First-principles data

HSE06 hybrid DFT predicts that the (110) surface of Ti₂HfSb (Cmcm) (slab thickness = 7.6 Å) has a D(E) averaged from about 0.2 eV below to about 0.2 eV above EF of 0.730 states/eV per atom.

GGA-PBEsol predicts that the (11-20) surface of NiPtBi2 (P-3m1) (10.7 Å film) has a D(E) averaged from about 0.2 eV below to about 0.2 eV above EF of 0.575 states/eV per atom.

GGA-PBEsol predicts that the (001) surface of CoLaC (P2₁/c) (slab thickness = 11.1 Å) has a D(E) averaged from about 0.2 eV below to about 0.2 eV above EF of 0.734 states/eV per atom.

GGA-PBEsol gives the (100) surface of Cu₂Mg₂Ca (I4/mmm) (slab thickness = 8.3 Å) (remark: doubtful) a D(E) averaged from about 0.2 eV below to about 0.2 eV above EF of 0.534 states/eV per atom.